DFT results

At the r2SCAN+rVV10 shifted to the HSE06 gap level, KNa₂SbSe₄ (I4̄2m) shows a calculated onset above band gap of 0.53 eV, an onset of direct absorption at 10 per μm of 3.18 eV, a direct absorption at 589 nm of 0.00 per μm and an efficiency of an ideal solar cell 0.5 μm thick by direct absorption of 5.5 %.
According to r²SCAN, CrMnAs (P-62m) has a volume of 16 Å³/atom.